Computed values

kochkarite (PbBi4Te7), +1.5% equibiaxial strain in (0001); PBE+D3(BJ) (remark: doubtful: the gap is so narrow that the bands may be inverted); electron effective mass: 0.11 m₀; vs experiment: PbBi4Te7 (P-3m1): electron mass 0.29 m_e (effective carrier mass, strongly degenerate n-type, plasma edge reflectivity)
MgAl2SiO6 (space group No. 164), +1.5% equibiaxial strain in (0001); PBE+D3(BJ); computed energy band gap: 1.06 eV
2H-aluminum nitride; GLLB-SC; computed E_g (direct): 6.248 eV; vs experiment: band gap 6.2 eV (2H, 300 K)
pyrochlore lanthanum dititanate, +1.5% uniaxial deformation along [110]; DFT-HSE06; computed E_g (direct): 4.257 eV; vs experiment: unstrained La2Ti2O7 (monoclinic perovskite, P21): band gap 3.8 eV
ordered In0.5Ga0.5Se (space group No. 186); DFT (LDA); computed E_g (direct): 0.198 eV
ordered In0.5Ga0.5S (space group No. 123); RPBE; minimum optical phonon frequency ω_min at the Γ point (imaginary modes negative): 62.26 cm^-1
rhombohedral molybdenum disulfide, +3.6% uniaxial deformation along [11-20]; PBE+D3(BJ); average transverse strain: -0.838 %
PtPdSi (space group No. 216), lattice parameters set to PtNiSi values; DFT-PBE; ⟨d_NN⟩: 2.401 Å; mean bond length between the Pd site and its 4 nearest neighbours: 2.401 Å
Cd2SeS (space group Pmn21); revPBE (remark: doubtful); hole effective mass (harmonic mean over directions): 0.259 m₀
T2-Mo5B2Si; DFT-r2SCAN; density of states N(E) averaged over approximately E_F ± 0.4 eV: 0.597 states/eV per atom
WSiGe (space group P3212), +1.5% uniaxial strain along [0001], other dimensions held; MACE-MPA-0 (machine-learned potential); strain energy: 3.603 meV atom⁻¹; uniaxial stress σ (positive in tension): 5.233 GPa
TaWN2 (space group No. 187); PET-MAD-S 1.6 (machine-learned potential); volume per atom: 10.5 Å^3/atom
Co2ZrSi2 (space group No. 139); DFT-PBEsol; unit-cell edge length a: 3.703 Å; unit cell dimension c: 9.585 Å; crystal density: 6.703 g cm⁻³; ⟨d_NN⟩: 2.350 Å; minimum first-shell distance around Co: 2.220 Å; longest center-to-vertex distance in the Co coordination polyhedron: 2.220 Å
cubic Laves phase ZrMn2, FM; AM05; magnetization M: 0.48 μ_B/atom
ordered Cd0.5Zn0.5Te (space group No. 31), -1% equibiaxial strain in (001); DFT-r2SCAN; volume per atom: 31.3 Å^3/atom
rock-salt cadmium selenide; PET-MAD-S 1.6 (machine-learned potential); speed of sound (longitudinal, polycrystalline): 3.870 km/s; polycrystalline shear wave velocity: 2.091 km/s; θ_D^el: 244.6 K; vs experiment: CdSe (P63mc): longitudinal speed of sound 3.86 km/s (single crystal, 300 K, piezoelectrically active mode), transverse speed of sound 1.54 km/s (single crystal, 300 K, piezoelectrically active shear mode), Debye temperature 180 K